Simulation summary

Q: What does PBEsol give for ordered Sr$_{0.75}$Ca$_{0.25}$Se (Pm-3m)?
A: The cell volume per atom is 28.8 Å³ per atom.

Task: estimate the r²SCAN result for Sr$_{2}$CuNiGeSi (Pmm2) (remark: doubtful: the cell and its end members may not have kept one structure).
Answer: mixing enthalpy with respect to P4mm Sr$_{2}$Ni$_{2}$GeSi and P4mm Sr$_{2}$Cu$_{2}$GeSi 25.54 meV atom⁻¹